DFT results

At the PBEsol level, Ca8Zn6CdIn [Cmmm] shows a mean atomic volume of 24.5 Å3/atom.
At the PBEsol level, MnReAu2Ga4 [C2/m, #12] shows a net spin moment of 0.41 μ_B/atom.
At the PBEsol level, a Ti substitutional on Al (next to 6 Al and 8 Ru) in Ru2Al3 [I4/mmm, #139] (1-in-15 replacement) shows a density of states N(E) averaged over approximately E_F ± 0.4 eV of 0.335 states/eV per atom.
According to r2SCAN+D3(BJ), Te substituting for O in wurtzite ZnO [P63mc] (1 in 24) has an energy of substitution of 4.51 eV.
At the HSE06 level, the Ag3CuAl3 (110) surface [I4mm, #107] (6.3 Å thick film) (remark: doubtful: it includes the strain energy of another functional's geometry) shows a specific surface energy of 0.93 J/m^2.
According to r2SCAN, a neutral V vacancy in Ti2VCN2 [I4/mmm] (30-atom cell, from the pure elements) has a formation energy E_f of 3.55 eV.
According to PBEsol, SnZnHg2S4 [P-42m, #111] has a mean atomic volume of 25.2 Å3/atom.
At the r2SCAN+rVV10 level, Ca substituting for Sc in Sc2CrSbO8 [Cmmm] (1 in 8) (remark: doubtful: the moment doesn't fit the electron count, so bands are partly filled on this k-mesh) shows a calculated widest gap in the density of states around E_F of 0.707 eV and a calculated HOMO-LUMO energy gap ΔE_HL of 0.000 eV.
At the LDA level, a (100) surface slab of Ni2Si (about 8 Å thick, with platinum in place of the outermost nickel) shows an E_vac − E_F of 5.31 eV.
At the HSE06 level, the Sc2Fe2CSn2 (010) surface [C2/m, #12] (8.4 Å thick film) shows a density of states N(E) averaged over approximately E_F ± 0.2 eV of 0.283 states/eV per atom, a DOS spin polarization near E_F of 0.14 % and a largest local magnetic moment (spin contribution) of 2.975 μB.
According to PBEsol, the CaSn2Te3 (10-10) surface [P-3m1, #164] (15.4 Å thick film) has an EA of 4.09 eV.
At the PBEsol level, the SrIn5 (10-10) surface [P6/mmm, #191] (9.0 Å thick film) shows an E_vac − E_F of 3.88 eV.
At the r2SCAN level, a Fe substitutional on Mn in Hf2CrMn3 [R-3m, #166] (1-in-12 replacement) (remark: doubtful) shows a density of states N(E) averaged over approximately E_F ± 0.4 eV of 0.663 states/eV per atom, a DOS spin polarization near E_F of 3.56 %, a net magnetic moment of the simulation cell (spin only) of 14.12 μB and a largest local magnetic moment (spin contribution) of 2.759 μB.
At the r2SCAN+SOC level, Al substituting for Pt (site 3 of 3) in La4Pt3Cu [Pmm2] (1 in 12) shows a density of states N(E) averaged over approximately E_F ± 0.4 eV of 0.745 states/eV per atom.
At the HSE06 level, Cl substituting for Te (site 4 of 4) in Hg3Zn5S4Te4 [Pm] (1 in 8) shows a calculated widest gap in the density of states around E_F of 0.400 eV and a calculated HOMO-LUMO energy gap ΔE_HL of 0.000 eV.
At the WC level, RbKGeF6 [P3m1, #156] (remark: doubtful: it includes the strain energy of another functional's geometry) shows an E_form of -2.74 eV/atom.
According to r2SCAN, the NbCoP (100) surface [Pnma, #62] (12.1 Å thick film) has a density of states N(E) averaged over approximately E_F ± 0.2 eV of 0.828 states/eV per atom.
At the LDA level, a neutral Zn vacancy (site 1 of 5) in Cd2Zn5S7 [R3m] (42-atom cell, from the pure elements) (remark: doubtful: it includes the strain energy of another functional's geometry) shows a formation energy E_f of 4.20 eV.
According to r2SCAN0, a F substitutional on O in NiPtO3 [R-3, #148] (1-in-24 replacement) (remark: not the ground state; doubtful) has a calculated widest gap in the density of states around E_F of 3.619 eV, a calculated HOMO-LUMO energy gap ΔE_HL of 3.619 eV and a net magnetic moment of the simulation cell (spin only) of 15 μB.
At the r2SCAN+rVV10 level, MnAlB [C2/m, #12] (remark: doubtful: it includes the strain energy of another functional's geometry) shows an E_form of -0.22 eV/atom.
According to r2SCAN, WRh3 [Pmmn, #59] has a density of states N(E) averaged over approximately E_F ± 0.2 eV of 0.799 states/eV per atom.
According to r2SCAN, the Ti5AlPb2 (101) surface [I4/mcm, #140] (9.3 Å thick film) has a mean nearest-neighbour distance of 2.725 Å, a distance between the top and bottom atomic planes of the slab of 7.978 Å and a min. internuclear distance of 2.610 Å.
At the LDA level, B3AlSb3As [Pmm2, #25] shows a density of states N(E) averaged over approximately E_F ± 0.4 eV of 0.065 states/eV per atom.
According to HSE06, the ordered MoGe0.5Si1.5 (110) surface [P4mm, #99] (9.1 Å thick film) has a calculated band gap of 0.00 eV.
At the SG4 level, YCo2Ge2 [P4/nmm, #129] shows a mean atomic volume of 15.2 Å3/atom.
According to r2SCAN, Au substituting for Ir in LaTa2Ir2 [I4/mmm] (1 in 10) has an a-axis lattice constant of 4.481 Å, a c-axis lattice parameter of 10.70 Å, a ⟨d⟩ from the doped site to its 5 NNs of 2.716 Å and an atomic volume change ΔΩ/Ω_0 of 1.055 %.
At the PET-OMat-S (machine-learned potential) level, the (100) surface of SrIn2Bi [Pmmn] (9.7 Å film) shows a specific surface energy of 0.32 J/m^2.
At the HSE06 level, CaSn3GeO9 [C2, #5] shows a mass density of 5.053 g/cm³, a mean nearest-neighbour distance of 1.952 Å, an a-axis lattice constant of 7.662 Å, a b-axis lattice constant of 11.38 Å, a c-axis lattice parameter of 5.106 Å and a lattice angle β of the conventional cell of 115.2 deg.
At the PBEsol level, HfNb2N [P4/nmm, #129] shows a density of states N(E) averaged over approximately E_F ± 0.2 eV of 0.790 states/eV per atom, a polycrystalline shear modulus in the Voigt-Reuss-Hill approximation of 64.80 GPa, a Young's modulus E in the Hill approximation of 176.3 GPa, a second-order elastic constant C11 of 290.0 GPa, a second-order elastic constant C12 of 166.7 GPa and a second-order elastic constant C13 of 163.3 GPa.
At the PBEsol+U+D3(BJ) level, a Bi substitutional on Al in 2H-CuAlO2 (1-in-8 replacement) shows a calculated widest gap in the density of states around E_F of 1.134 eV and a calculated HOMO-LUMO energy gap ΔE_HL of 1.134 eV.
At the HISS level, a neutral Nb monovacancy (15-fold site) in Nb3AlC [Cmcm, #63] (30-atom supercell) shows a density of states N(E) averaged over approximately E_F ± 0.4 eV of 0.368 states/eV per atom.
At the r2SCAN+D3(BJ)-ATM level, the Rb2VCl3F (100) surface [Immm, #71] (8.4 Å thick film) (remark: not the ground state) shows a largest local magnetic moment (spin contribution) of 2.332 μB.